Simulation summary

When (CH3)2NNH2* → CH3N(CH2)NH2* + H* on Ru(0001) is calculated with harmonic transition-state theory on optB88-vdW//rev-vdW-DF2 (remark: the same calculation in rev-vdW-DF2 missed its lab check on barriers), the log10 of the rate constant of the forward reaction in s⁻¹ at 200 °C is 7.0, the log10 of the rate constant of the forward reaction in s⁻¹ at 300 °C is 7.9, the log10 of the rate constant of the forward reaction in s⁻¹ at 400 °C is 8.6, the common logarithm of the rate constant of the back reaction in s⁻¹ per site, at 300 °C and unit coverages is 3.9 and the common logarithm of the reaction probability per molecule striking the surface from the gas at 300 °C is 0.0.

When CF2 on m-HfO2(-111) bearing 2.3 singly coordinated OH, 2.3 bridging OH and 2.3 molecular H2O per nm² (coverage 0.76 × 10¹⁴ cm⁻², molecular state) is calculated with RPBE-D3//r²SCAN+rVV10 (remark: not checked against measurements; at best metastable, as a reacted form is lower in r2SCAN+rVV10; a bond of the surface opens), the adsorption energy (negative if bound) is -0.93 eV.